{"formula": "diamond-cubic germanium", "case": "W_Ge center", "xc": "DD-RSH-CAM", "nearest-neighbour W–Ge distance, charge state 0 [angstrom]": 2.47, "W off-site displacement, q = 0 [angstrom]": 0.12, "nearest-neighbour W–Ge distance, charge state -1 [angstrom]": 2.43, "W off-site displacement, q = -1 [angstrom]": 0.01}
{"formula": "zincblende Ge0.5Si0.5", "sg": "F-43m", "case": "W_Si center", "xc": "DFT (r2SCAN)", "nearest-neighbour W–Ge distance, charge state 0 [angstrom]": 2.47, "W off-site displacement, q = 0 [angstrom]": 0.09}